Simulation summary

We ran r2SCAN on YBi2O4Br (space group #123) and found that its m_pol (holes) is 1.8 m0.